DFT results

HSE06 run on t-zirconium dioxide, Ce_Zr (remark: not checked against measurements) finished: ZPL energy for hole capture by the -1 charge state = 3.69 eV, relaxation energy E_rel (hole capture, initial charge -1) = 1.03 eV, mean phonon energy ħω for hole capture at q = -1 = 72 meV, Huang–Rhys factor (lower bound) for hole capture in the -1 charge state = 14.3, classical hole capture barrier (q = -1) = 1.74 eV, luminescence band maximum for radiative capture of a hole by the defect with charge -1 = 2.67 eV
transition-state theory on rev-vdW-DF2//r2SCAN+rVV10 (no better than guessing on published processes) run on bare TiN(100) versus amorphous SiO2 with 4.1 OH per nm², initial uptake of isopropoxodimethylaluminium with no inhibitor, precursor at 10 Pa (remark: this method missed its lab check on sticking probabilities; first steps on ideal surfaces, not a film's selectivity; one patch of a glass that a learned potential made; the limits are for a further step that takes 1 s or no time; the reference surface relaxed to a lower form; the slab has a lower form; this approach missed its lab check on selectivity; uptake on SiO2 may be too high; uptake on TiN(100) may be too high) finished: lower limit of lg(r_TiN(100)/r_SiO₂) at 350 °C = -3.1, log10(r_TiN(100)/r_SiO₂) upper bound (350 °C) = 0.0
HISS run on V_O–2H complex near the a-SiO₂/a-InGaZnO₄ interface in model 2, 2.3 Å deep in a-InGaZnO₄, measured from interface 1 (remark: one site in one model; shallow levels aren't counted; the passivant doesn't stay bonded at the defect; the defect moves or rebonds away from this site; its depth differs with its charge) finished: Fermi-level-independent charge state in the band gap of amorphous InGaZnO₄ = 4 e
HSE06 on r2SCAN+rVV10 geometries run on Y in place of Zr paired with a vacancy of O at the 180° domain wall on (010) in polar orthorhombic (Pca21) ZrO2, with the tetragonal pattern kept and the polar layers in register, charge +1, defect at (0, 0, 0) and (-0.25, -0.25, 0.25) of the non-polar parent's cell, 3-fold O site, one defect per 54 Å² of wall, wall moving with oxygen staying in its cation tetrahedron (remark: not checked against measurements; the wall slides freely from some places; only estimated from the clean wall's barrier; uncorrected for its images' field, which can attract the wall) finished: overall energy barrier for the domain wall to pass the defect, easier direction = 1.011 eV, overall energy barrier for the domain wall to pass the defect, harder direction = 1.044 eV
PBE0-D3(BJ)//ωB97X-D3(BJ) run on gas-phase dissociative ionization e⁻ + ZnMe(Me-amd) → Zn(Me-amd)⁺ + CH3 + 2 e⁻, Me-amd: N,N'-dimethylacetamidinato (remark: not checked against measurements) finished: minimum energy thermochemically required for the reaction at 0 K = 9.61 eV
r2SCAN+rVV10 run on Zn/Si co-substituted wurtzite AlN with cation-site fractions of 8.33% Zn and 8.33% Si, (0001) layer biaxially strained by +2%, one quasi-random Al₄₀Zn₄Si₄N₄₈ structure, one polar domain (remark: this method missed its lab check) finished: out-of-plane d33,f of a substrate-clamped film = 5.53 pm/V
r²SCAN run on amorphous InGaZnO4 (cooled at 270 K/ps), O atom (bonded to 1 In, 1 Ga and 2 Zn; 3.51 Å from the defect) at an O vacancy (charge 0; the missing O was bonded to 2 In and 2 Zn; nearest metals Zn at 1.7 Å, In at 1.9 Å, In at 2.1 Å, Zn at 2.6 Å and Zn at 3.2 Å) (remark: not checked against measurements; a learned potential made the glass; with the core hole its sign may differ) finished: initial-state ΔBE(O 1s) vs. the O mean in the defect-free film = 0.04 eV, O 1s binding energy shift without final-state effects, relative to the same atom in the absence of the defect = 0.01 eV
CCSD(T)//ωB97X-D3(BJ) run on gaseous Al(tBu), name: (tert-butyl)aluminium finished: ionisation energy (vertical) = 7.34 eV, AIE = 7.11 eV
HSE06 on r2SCAN geometries run on amorphous In-Ga-Zn oxide (In:Ga:Zn = 1:1:2), O atom (bonded to 1 In and 3 Zn; 2.63 Å from the defect) at an O vacancy holding one H (charge +1; as H on metal; the missing O was bonded to 1 In and 2 Zn; nearest metals Zn at 1.8 Å, In at 2.0 Å, Zn at 2.8 Å, Zn at 2.9 Å and Zn at 3.0 Å) (remark: such values missed their lab check; a learned potential made the glass; the sign means little, as η is near 1) finished: C_Q(¹⁷O) = 1.83 MHz
r2SCAN+rVV10 run on Ti-doped monoclinic ZrO₂ (P21/c) with 6.25% of cation sites substituted, epitaxial constraint: polar phase (111), biaxial strain +2%, orientation of lowest energy for this phase, 1 SQS, Zr₃₀Ti₂O₆₄ finished: average Born effective charge of Ti = 5.22 e, average Born effective charge of Zr = 5.35 e, average Born effective charge of O = -2.67 e
PBE0-D3(BJ)/SMD//B3LYP-D4 run on acid-assisted Si–F hydrolysis of Si(OH)₃-F in water (acid: H₃O⁺), plus 3 explicit H2O, etchant conc. 1 M, proceeding associatively (remark: this method missed its lab check; the change with temperature is unreliable; probably too high, as the hydronium must stay beside the bond) finished: log10 of the Eyring rate constant per bond (s⁻¹) at 80 °C and 1 M etchant = -3.1, log10 of the Eyring rate constant per bond (s⁻¹) at 160 °C and 1 M etchant = -1.9
LC-ωPBE-D3(BJ)/SMD//B3LYP-D4 with no outer waters run on the aqueous equilibrium [TaO(OH)3(H2O)2] + C4H4O4 ⇌ [Ta(C4H2O4)(OH)3(H2O)] + 2 H2O, ligand, in any protonation state: maleate (remark: not checked against measurements, and ωB97M-V/SMD's mean absolute error on binding constants is 8.1 log units) finished: decadic logarithm of Keq at 25 °C = 7.9
r²SCAN run on rhodium metal (space group Fm3̄m, #225), twin lamella with a thickness of 3d (d = interplanar spacing) on (111), both interfaces combined (remark: not checked against measurements) finished: fault energy per unit area = 232 mJ/m², unrelaxed fault energy = 238 mJ/m²
scalar-relativistic Hartree-Fock run on neutral Al atom interacting with a neutral Rh atom in vacuum, ΔE = E_pair − ΣE_atom, lowest electronic state identified (remark: not checked against measurements) finished: interatomic potential at 0.5 Å = 1114.6 eV, interatomic potential at 0.6 Å = 635.0 eV, interatomic potential at 0.7 Å = 384.8 eV, interatomic potential at 0.8 Å = 242.1 eV, interatomic potential at 0.9 Å = 154.4 eV, interatomic potential at 1 Å = 97.90 eV
r2SCAN-D4//ωB97X-D3(BJ) run on gas-phase insertion pathway from SiH(CH₃)₃ + SiH₂ to CH₃SiH₂SiH(CH₃)CH₃ (remark: the same calculation in ωB97M-V missed its lab check on activation energies) finished: enthalpy of activation at 298 K (singlet pathway, from separated reactants) = 11.7 kJ/mol
LAK on r2SCAN geometries run on Ti-substituted InGaZnO₄ (R3m, 11.1% of the In sublattice, 1.4×10²¹ cm⁻³), crystal with separate Ga and Zn layers, neutral dopants in a periodic supercell, undoped r2SCAN lattice parameters, without SOC (remark: not checked against measurements; its carriers are neither clearly free nor bound) finished: mean energy of the second-lowest majority-spin Ti d level in the conduction band (above the valence band edge) = 3.76 eV, bottom of the second-lowest majority-spin Ti d level in the conduction band (above the valence band edge) = 3.70 eV, top of the second-lowest majority-spin Ti d level in the conduction band (above the valence band edge) = 3.89 eV, filling of the second-lowest majority-spin Ti d level in the conduction band = 0.0 %, share on Ti of the second-lowest majority-spin Ti d level in the conduction band = 82 %
B3LYP-D4/C-PCM with 12 explicit outer waters run on aqueous species Ce(C₂O₄)(H₂O)₆²⁺, square antiprismatic, singlet, ligand bound by 2 carboxyl O; ligand, in any protonation state: oxalate finished: mean Ce–O_carboxyl distance = 2.320 Å, mean bond length ⟨Ce–Ow⟩ = 2.436 Å, number of solute–outer water hydrogen bonds with the solute as donor = 11, number of hydrogen bonds accepted from outer-sphere water molecules = 4
PBEsol run on cubic BAs (space group F-43m), interstitial Na, in the lowest form on its migration path (remark: not checked against measurements) finished: ΔV_rel (q = +1, EF = EV) = 16.9 Å^3, relaxation volume for q = +1, EF at the CBM = 15.8 Å^3
r2SCAN+rVV10//rev-vdW-DF2 run on Ru(OH)* + H* → Ru* + H₂O* on an Al-terminated RuAl(100) slab (remark: the same calculation in rev-vdW-DF2 missed its lab check; a lower path, on which other bonds change too, may exist) finished: Ea relative to separately adsorbed reactants = 1.09 eV
rev-vdW-DF2 run on the reaction BH3* → BH2* + H* on Mo(110) precovered with 8.0 O per nm², 1.12 nm² cell finished: breaking B-H bond distance at the TS = 1.92 Å, imaginary frequency of the transition state (magnitude, rigid slab) = 599 1/cm, q_Bader(ads) at the TS = -0.75 e, ZPE correction to Ea,fwd = -0.08 eV
PW6B95-D3(BJ)//ωB97X-D3(BJ) run on pre-reaction complex of the gas-phase reaction MoOF₄ + Si(NH₂)₄ → Mo(OSi(NH₂)₃)(NH₂)F₄, singlet; second reactant: a molecular model of an amino group; surface modeled: silicon nitride (remark: not checked against measurements) finished: enthalpy minus the summed enthalpies of the isolated reactants, all at 298 K = -69.1 kJ/mol
rev-vdW-DF2 run on H in-diffusion saddle point at the (0001)-oriented Ru surface, the most weakly bound atom of an adsorbed layer of 15.7 H atoms/nm² (9 per cell), with the others left on the surface, between its most stable site up to 2.15 Å deep and that 2.15 to 4.3 Å deep finished: lower of the two H vibrational frequencies perpendicular to the path (host atoms fixed) = 1754 1/cm, higher frequency of the two H modes orthogonal to the reaction coordinate in a rigid host = 1758 1/cm
HSE06 (relaxed in HSE06) run on hydrogen interstitial defect in amorphous In-Ga-Zn oxide of metal composition In:Ga:Zn = 2:1:2, independent structural model 4 with 161 atoms (remark: a learned potential made the glass; the activation energy is too high, to judge by measurements; corrected for the glass's own relaxation) finished: long-range migration enthalpy Em from the ground-state site, q = +1 = 1.30 eV
ωB97X-D3(BJ) run on formation of SiCl₃ and H₂ from SiHCl₃ and a free H atom via gas-phase abstraction finished: ΔS_rxn at 298 K and 1 bar = 21.6 J/(mol K), ΔZPE of reaction = 2.1 kJ/mol